First-principles data

gallium dangling bond back-bonded to three N atoms with an O atom added, near the interface of SiO2 on the polar faces of Al0.25Ga0.75N, 0.6 Å into the Al0.25Ga0.75N from interface 1, the metal face, (0001), of Al0.25Ga0.75N against SiO2
functional: HSE06 hybrid DFT
remark: one site in one model; a lower structure may be missing; the passivant also bonds to other atoms; the passivant doesn't stay bonded at the defect; the defect moves or rebonds away from this site; this method missed its lab check
E(+1/-1) − E_V, with E_V of Al0.25Ga0.75N: 1.30 eV

interstitial H at the interfaces of Si3N4 on both polar surfaces of Al0.25Ga0.75N, 0.1 Å into the amorphous Si3N4 from interface 2, the N face, (000-1), of Al0.25Ga0.75N against Si3N4, bonded to 1 N at charge +1, bonded to 1 Si at charge -1
functional: TASK
remark: one site in one model; the same calculation in HSE06 missed its lab check
E(+1/-1) − E_V, with E_V of Al0.25Ga0.75N: 2.81 eV

near-interface interstitial H atom in the Al2O3-on-Al0.25Ga0.75N(0001) stack, 5.0 Å into the Al0.25Ga0.75N from interface 2, the N face, (000-1), of Al0.25Ga0.75N against Al2O3, bonded to 1 N at charge +1, bonded to 1 Al + 2 Ga at charge -1
functional: r2SCAN meta-GGA
remark: one site in one model; the same calculation in HSE06 missed its lab check
E(+1/-1) − E_V, with E_V of Al0.25Ga0.75N: 2.38 eV

single aluminum vacancy near the interface of fully strained Al0.25Ga0.75N on (0001)-oriented GaN, 1.0 Å into the Al0.25Ga0.75N from interface 2, the N face, (000-1), of GaN against Al0.25Ga0.75N, at a site bonded to 4 N
functional: HSE06 hybrid DFT
remark: one site in one model; this method missed its lab check
E(-1/-2) − E_V, with E_V of Al0.25Ga0.75N: 1.98 eV
depth of the (-1/-2) level below the Al0.25Ga0.75N conduction band minimum: 1.73 eV
E(-2/-3) − E_V, with E_V of GaN: 2.17 eV
depth of the (-2/-3) level below the GaN conduction band minimum: 1.04 eV
E(-2/-3) − E_V, with E_V of Al0.25Ga0.75N: 2.39 eV
depth of the (-2/-3) level below the Al0.25Ga0.75N conduction band minimum: 1.32 eV